{"formula": "V_O carrying 2 extra F atoms near the SiO2/GaN(1-100) heterointerface", "case": "0.7 Å deep in a-SiO2, measured from interface 1", "xc": "DFT-r2SCAN", "remark": "one site in one model; the same calculation in HSE06 missed its lab check", "energy of the +1/0 transition level relative to the valence-band edge of GaN [eV]": 0.52}
{"formula": "Si on Ga's site with added H near the interface of Si3N4 on the polar faces of GaN", "case": "at a depth of 5.9 Å in GaN, measured from interface 1 between its Ga face (0001) and Si3N4", "xc": "HISS", "remark": "one site in one model; the passivant doesn't stay bonded at the defect; the same calculation in HSE06 missed its lab check", "energy of the +2/0 transition level relative to the valence-band edge of GaN [eV]": 2.88}
{"formula": "Al vacancy near the heterointerface of Al0.25Ga0.75N grown pseudomorphically on GaN(0001)", "case": "1.0 Å into the Al0.25Ga0.75N from interface 2, the N-face (000-1) of GaN against Al0.25Ga0.75N, site bonded to 4 N", "xc": "DFT-r2SCAN", "remark": "one site in one model; the same calculation in HSE06 missed its lab check", "energy of the 0/-1 transition level relative to the valence-band edge of GaN [eV]": 0.94, "energy of the -1/-2 transition level relative to the valence-band edge of GaN [eV]": 1.30, "energy of the -2/-3 transition level relative to the valence-band edge of GaN [eV]": 1.70}
{"formula": "N vacancy with added F near the Al2O3/GaN(0001) interface", "case": "at a depth of 1.5 Å in GaN, measured from interface 1 between its Ga face (0001) and Al2O3", "xc": "HISS", "remark": "one site in one model; a metastable level in HSE06; its depth differs with its charge; the same calculation in HSE06 missed its lab check", "energy of the +1/0 transition level relative to the valence-band edge of GaN [eV]": 2.25}
{"formula": "a Ga vacancy near the interface of Al2SiO5 on GaN(0001)", "case": "3.5 Å into the GaN from interface 1, the Ga face, (0001), of GaN against Al2SiO5", "xc": "DFT-HSE06", "remark": "one site in one model; the defect moves or rebonds away from this site; includes a wider rearrangement of the stack; this method missed its lab check", "energy of the +3/+2 transition level relative to the valence-band edge of GaN [eV]": 1.59, "energy of the +2/-1 transition level relative to the valence-band edge of GaN [eV]": 2.05, "energy of the +2/-2 transition level relative to the valence-band edge of GaN [eV]": 2.00}